Crystal, Case, Theory, ¹⁷O HFC principal value A_ii (lowest in magnitude) [MHz], Oxygen-17 hyperfine interaction tensor eigenvalue with the middle absolute value [MHz], Oxygen-17 hyperfine interaction tensor eigenvalue farthest from zero [MHz], A_iso^core(¹⁷O) [MHz]
baddeleyite-type HfO₂, "Ti dopant on a Hf site, charge -2, spin 1, about C1 symmetry, nucleus: O with 2 Hf at 1.97 to 2.04 Å and 1 Ti at 2.14 Å, 2.14 Å from the atom with the most spin", HSE06, 2.21, 3.38, 4.17, 0.14